First-principles data

CsNaZn2P2 (P4mm) | PET-OMat-S (machine-learned potential) | polycrystalline shear modulus in the Voigt-Reuss-Hill approximation 13.42 GPa | E_Hill 34.64 GPa | c11 72.31 GPa | c12 16.88 GPa | c13 11.98 GPa | c33 36.33 GPa